DFT results

Q: What does r2SCAN+D3(BJ) give for substitutional C on the As site (C<sub>As</sub>) in Sr<sub>2</sub>CaNAs [Imma, No. 74] (1 of 6 replaced)?
A: The total magnetic moment per cell is 1 μB and the largest local magnetic moment (spin contribution) is 0.726 μB.

Task: estimate the DFT-LDA result for a (111)-oriented surface of Ca<sub>2</sub>RuH<sub>6</sub> [Fm-3m, No. 225] (d<sub>slab</sub> = 4.1 Å) (remark: doubtful: it includes the strain energy of another functional's geometry).
Answer: surface energy σ 0.7 J m-2